BMn₂Rh₆ (Fm-3m) | PBEsol+DMFT | calculated band gap 0.00 eV